compound	space group	case	theory	Bader charge of In (in the lowest state) [e]	magnetic moment of In (in the lowest state) [μB]	relaxation volume (in the lowest state) [Å³]	shortest In-C distance (in the lowest state) [Å]	shortest In-N distance (in the lowest state) [Å]
Ti<sub>2</sub>CN	I4<sub>1</sub>/amd, #141	v<sub>Ti</sub>-mediated In<sub>Ti</sub> diffusion, an ordered alloy	DFT (r2SCAN)	1.54	0	5.1	2.18	2.18